DFT results

With r2SCAN+rVV10, we obtain for HI on α-cristobalite SiO₂(101) with 4.9 single silanols per nm² (coverage 0.61 per nm², intact) a shortest donor-H-to-acceptor distance in I-H···O hydrogen bonds from the adsorbate of 1.75 Å and a largest adsorption-induced change in I-H bond length of 0.046 Å.
Calculations on the Re_{Si} defect in α-trisilicon tetranitride (on the 6c site with 4 N neighbours at a mean 1.74 Å) with r2SCAN with HSE06 band edges (remark: spin-orbit coupling matters here, and is left out; less sure for a partly filled d or f shell; an unsure finite-size correction; the host's gap may be too narrow) yield an E(-3/-1) - E_VBM of 5.30 eV and an E_CBM - E(-3/-1) of 0.83 eV.
With ωB97M-V/SMD//B3LYP-D4 with no outer waters, we obtain for [Cr(NO₃)(H₂O)₅]²⁺(aq) (octahedral, quartet, ligand bound by 1 O; ligand, in any protonation state: nitrate) a q_IAO(Cr) of 1.61 e, an IAO charge on the NO₃ ligand of -0.66 e, a mean IAO fragment charge per aquo ligand of 0.21 e, an IAO partial charge of the most positively charged hydrogen atom of 0.455 e and a Cr spin population of 2.94.
With r2SCAN with semicore states, we obtain for an O atom (bonded to 2 In, 1 Ga and 1 Zn at 1.92 to 2.27 Å) in amorphous InGaZnO4 (cooled at 3 K/ps) (defect-free, quenched sample 8) (remark: such values missed their lab check; a learned potential made the glass) a C_Q (e²qQ/h) of ¹⁷O of 1.42 MHz.
With transition-state theory on optB88-vdW//r2SCAN+rVV10, we obtain for the reaction Hf(NMe2)4 → Hf(NMe2)3* + NMe2* (Hf(NMe2)4 = tetrakis(dimethylamido)hafnium) at a full inhibitor layer of butylamine (bound by BuNH2 → C4H10N* + ½ H2; 6.1 per nm²), less one molecule per cell, on pristine W(110) (1.48 nm² cell, gas at 10 Pa) (remark: not checked against measurements; from a constrained structure, not a true saddle; with estimated vibrations) a log10 of the first-order rate constant for reaction of the adsorbed species, in s⁻¹, at 250 °C of -56.9.
With B2GP-PLYP-D3(BJ)//ωB97X-D3(BJ), we obtain for gaseous NMe2Pr (name: N,N-dimethylpropylamine) a vertical IE of 8.26 eV and an adiabatic ionisation potential (AIP) of 7.51 eV.
With r2SCAN, we obtain for a vacancy of Hf in monoclinic HfO2 (space group P21/c) (charge -4) an average Bader charge of 2 Hf atoms 3.3 Å from the defect center of 2.63 e, an average Bader charge of 3 Hf atoms 3.4 Å from the defect center of 2.63 e, a Bader atomic charge at a single Hf site (distance to defect centre: 3.5 Å) of 2.63 e, a Bader atomic charge at a single O site (distance to defect centre: 3.6 Å) of -1.29 e and a Bader atomic charge at a single O site (distance to defect centre: 3.7 Å) of -1.30 e.
With r2SCAN+rVV10, we obtain for the reaction Si-H* + BuPO3H2 → Si-O2P(OH)Bu* + H2 (BuPO3H2 = butylphosphonic acid) on Si(100)-2×1:H, with a single H on every dimer atom (1.18 nm² cell) a d(O–Si) of the new bond in the product of 1.68 Å.
With r2SCAN+rVV10, we obtain for one H₂S molecule interacting with a free-standing graphene sheet with a ring hexavacancy whose 6 edge atoms are each bonded to one H atom (remark: r2SCAN+rVV10 missed its lab check on the few such cases measured) a saddle-point energy for passage through the sheet, referenced to the gas phase of 2.92 eV, an Ead at the equilibrium physisorption distance (negative means bound) of -0.320 eV and a ΔE‡ for passage through the sheet from the physisorption well of 3.24 eV.
With r2SCAN, we obtain for a Zn atom (bonded to 4 O; 3.78 Å from the defect) at an O vacancy (charge +2; the missing O was bonded to 2 Ga and 2 Zn; nearest metals Zn at 2.4 Å, Ga at 2.4 Å, Zn at 2.5 Å, Ga at 3.0 Å and Zn at 3.1 Å) in amorphous oxide with a metal composition of In:Ga:Zn = 1:3:6 (remark: such values missed their lab check; a learned potential made the glass) a ⁶⁷Zn quadrupolar coupling constant C_Q of 26.2 MHz and a quadrupolar asymmetry parameter ηQ of 0.39.
With HSE06 on r2SCAN geometries, we obtain for a Zn atom (neighbours O at 1.89, 1.95 and 1.99 Å; nearest metal Zn at 2.89 Å; 1.95 Å from the defect) at an O vacancy (charge +1; the missing O was bonded to 1 In and 3 Zn; nearest metals Zn at 1.7 Å, Zn at 1.9 Å, In at 2.1 Å, Zn at 2.5 Å and Ga at 3.6 Å) in amorphous oxide with a metal composition of In:Ga:Zn = 1:1:4 (remark: not checked against measurements; a learned potential made the glass; it may ionize in a larger cell; the isotropic part lacks core polarization; this form is never the stable one in HSE06) an isotropic ⁶⁷Zn hyperfine coupling constant of 90.0 MHz, a principal ⁶⁷Zn hyperfine coupling constant of smallest magnitude of 83.0 MHz, a zinc-67 principal hyperfine parameter A of intermediate magnitude of 86.0 MHz and a largest-magnitude principal value of the ⁶⁷Zn hyperfine tensor of 101 MHz.
With rev-vdW-DF2, we obtain for cyclic CH(O)CH₂CHCHCHCH adsorbed on the Rh(111) surface (remark: this method missed its lab check) a reaction energy to form it from the gases H₂O, CH₄ and H₂ of 5.19 eV.
With r2SCAN on r2SCAN+rVV10 geometries, we obtain for an O atom (bonded to H and C, and to Ru of the surface) of intact adsorbed BuOH on bare Ru(0001) (coverage 0.99 per nm²) an O Bader charge (ground state) of -1.18 e, a net Bader charge of the core-ionized oxygen atom, core-hole charge included of -0.86 e and a core-hole-induced increase in the adsorbate's Bader electron count (overestimates CT) of 0.50.
Calculations on the reaction NH3(g) + H* → NH2* + H2(g) (exchange with a surface group; the molecule's H atom bonds to the surface group's H atom, and the rest of the molecule stays on the surface) at a surface Al atom on AlN (0001) face covered with adsorbed hydrogen (H on three top atoms in four, 1.00 nm² cell) with ωB97M-V//r2SCAN+rVV10 (remark: not checked against measurements) yield a precursor-state adsorption energy before reaction (negative = bound) of -2.73 eV, a net reaction energy including product desorption, from separated reactants to separated products of -1.50 eV, a ΔE_rxn from the separated reactants to the adsorbed products, prior to desorption of -1.90 eV and a product desorption energy of 0.40 eV.
Calculations on a free-standing (011) film of 8 cation layers cut from polar orthorhombic (Pca21) Hf0.5Zr0.5O2 (polar axis c, Hf and Zr in alternate planes, with 1 H2O taken up on each face per 37 Å² cell) with r2SCAN+rVV10 (remark: not checked against measurements; it may have no barrier to the lower form; only metastable) yield a d_7,8 (cation layers numbered from the P+ surface) of 1.579 Å.
With r2SCAN+rVV10, we obtain for Ir adatom on substrate-free graphene with a V2 (divacancy) defect (remark: not checked against measurements; leaving the opening costs more) a through-sheet diffusion barrier from where the atom lands of 0.74 eV.